Compound & Symmetry & Case & measured & Functional & Remark & Electron effective mass [electron masses] \\
\hline
AgLi$_{2}$AsSe$_{3}$S & Cm & - & - & HSE06 & doubtful & 0.53 \\
Zn$_{3}$MgC$_{4}$N$_{8}$ & R-3m & - & - & mBJ & - & 0.72 \\
Bi$_{2}$MgBaO$_{5}$ & Immm & - & - & WC & - & 0.30 \\
YBiSb4O8BrCl & I4mm & - & - & SG4 & - & 0.25 \\
Ag2TeCl6 & R-3 & sheet, 1 layer & - & HSE06+D3(BJ) & - & 1.05 \\
ZrMg$_{2}$O$_{4}$ & C2/m & - & - & HSE06 & - & 0.71 \\
Ga3Al2P3Sb2 & Imm2 & - & - & r2SCAN+SOC & - & 0.34 \\
Li$_{6}$AsPS$_{2}$Se$_{6}$ & Cm & - & - & HSE06 & - & 1.06 \\
Sn3Pt2S10 & C2/m & sheet, 1 layer & - & LDA & doubtful & 0.55 \\
AuLaS$_{2}$ & C2/m & - & - & HSE03 & - & 0.44 \\
Zn$_{2}$OSe & I-42d & - & - & PBEsol & - & 0.09 \\
ZnIn2Se2S2 & Cmm2 & - & - & v2-sregTM & - & 0.18 \\
ordered BaSe$_{0.25}$Te$_{0.75}$ & Cmmm & - & - & HSE06 & doubtful & 0.38 \\
TiSrO$_{3}$ & R3m & - & TiSrO3 (phase not stated): electron mass = 4.9 m_e (5.3e+20 carriers per cm³, 4.2 K, density-of-states, all ellipsoids, n-type hydrogen-reduced, magnetic susceptibility) & LDA & - & 0.52 \\
ordered In$_{0.5}$Al$_{0.5}$S & Ima2 & - & - & HSE06 & - & 0.33 \\
SnMg$_{2}$SiP$_{4}$ & I-4 & - & - & TASK & - & 0.50 \\
MnMg$_{2}$I$_{3}$Br$_{3}$ & P1 & - & - & rVV10 & doubtful & 2.07 \\
Be$_{8}$Se$_{5}$O$_{3}$ & Cm & - & - & r2SCAN & - & 0.43 \\
ZnCd$_{2}$SeTe$_{2}$ & Cmc2$_{1}$ & - & - & r2SCAN & - & 0.10 \\
RhBr$_{3}$ & C2/m & 2D sheet, 2-layer slab & - & rVV10 & doubtful & 2.86 \\
ordered ZnAs$_{1.25}$P$_{0.75}$ & P1 & - & - & PBEsol & - & 0.53 \\
AcFBrI & R3m & - & - & rVV10 & - & 0.63 \\
FrICl2 & R-3m, No. 166 & - & - & SG4 & - & 0.77 \\
K4TlInCl6 & C2/m & - & - & N12-SX & doubtful & 1.09 \\